DFT results

Formula; Space group; System; Functional; Remark; Result
YSiGe; P6/mmm; -; MS-PBEl; -; average DOS within approximately ±0.4 eV of the Fermi level 0.509 states/eV per atom
TiCo6Ge6; P6/mmm; -3% uniaxial strain along [11-20]; r2SCAN; -; "unit-cell parameter a 4.973 Å; unit cell dimension c 7.658 Å; D_calc 8.635 g/cm³; average nearest-neighbor distance 2.412 Å; d_min(Ti–first shell) 2.551 Å; largest Ti–ligand distance in the first coordination shell 3.136 Å"
PtNi3Si2; P-6m2; at 1.5 GPa; SevenNet-0 (machine-learned potential); -; volume per atom 12.1 Å³/atom
Sc2Hf3Fe; P63/mmc; -; SevenNet-l3i5 (machine-learned potential); -; ΔEf 0.02 eV/atom
Ti2CoCu; P4/mmm; -; optB88-vdW; -; "average DOS within approximately ±0.2 eV of the Fermi level 1.308 states/eV per atom; Fermi velocity averaged over the Fermi surface 2.094 10⁵ m/s; spin polarization near the Fermi level 5.06 %; maximum spin magnetic moment on a single atom 0.610 μB"
1T-HfS2; P-3m1; -; r²SCAN+D3(BJ); -; volume per atom 22.2 Å³/atom
Ag5Li3; P4/mmm; +0.5% biaxial strain in the (110) plane; PBEsol; -; volume per atom 17.0 Å³/atom
ZrIr2Co; P4/mmm; -; HISS+SOC; -; bulk modulus 223 GPa
HgB2GeO6; R-3; -; rSCAN; -; computed min. direct gap 2.914 eV
Sn2Mg2SSe3; P3m1; -; GLLB-SC; -; mh* (harmonic average over directions) 0.640 m0
Pb2GeHgTe4; Cmmm; -; TM; -; average DOS within approximately ±0.2 eV of the Fermi level 0.336 states/eV per atom
Ga2IBr; C2/m; -2.4% biaxial strain in the (001) plane; vdW-DF-C09; -; computed Eg 0.54 eV
C6H10Cl4N4Pt; P-1; at 1 GPa; optB88-vdW; doubtful; mh* (harmonic average over directions) 4.537 m0
IrSeBr; Pmmn; on the lattice of IrSBr; HISS; -; computed min. direct gap 1.648 eV
BaCuTiH6; F-43m; -1% uniaxial strain along [111]; PBEsol; -; "average DOS within approximately ±0.2 eV of the Fermi level 0.766 states/eV per atom; spin polarization near the Fermi level 89.89 %; maximum spin magnetic moment on a single atom 0.817 μB; strain energy per atom -0.864 meV atom⁻¹; longitudinal stress in uniaxial tension (+) or compression (−) 0.158 GPa"
C4H10Se; P21; at 3 GPa; optB88-vdW; -; CBM effective mass 1.06 m0